| crystal | space group | system | method | result |
|---|---|---|---|---|
| SnSi5 | C2/m, no. 12 | - | DFT (r2SCAN) | harmonic average of the effective mass of holes over crystal directions 0.192 m0 |
| TaNbSb2O10 | Pm | +1.2% biaxial strain in the (001) plane | vdW-DF-C09 | harmonic average of the effective mass of holes over crystal directions 2.544 m0 |
| CdZnSn2O6 | R3 | - | DFT (PBEsol) | harmonic average of the effective mass of holes over crystal directions 2.511 m0 |
| HfSi2O6 | C2, no. 5 | -0.8% biaxial strain parallel to (001) | DFT (PBE) | harmonic average of the effective mass of holes over crystal directions 3.613 m0; energy relative to the unstrained structure 0.671 meV per atom; direction-averaged in-plane stress σ_ip (positive for tension) -0.555 GPa |